Formula  Space group  Case  Functional  Formation energy [eV]
Rb2Zn2OS2  C2/m, no. 12  neutral vacancy on the S sublattice (VS), 28-atom host supercell, chemical potentials taken from the elemental phases  MACE-MPA-0 (machine-learned potential)  3.43
Ba2OsH6  Fm-3m, no. 225  neutral vacancy on the Ba sublattice (VBa), 36-atom host supercell, chemical potentials taken from the elemental phases  DFT-r2SCAN  5.70